Computed values

[DFT-r2SCAN] Cu at the hcp Ru Σ7 (21-30)[0001] symmetric tilt GB, Ru-site substitution at the site of greatest compression, GB area per solute 0.61 nm² (remark: this method missed its lab check): ΔE_seg (bulk Ru substitutional reference, negative = exothermic segregation) = -0.59 eV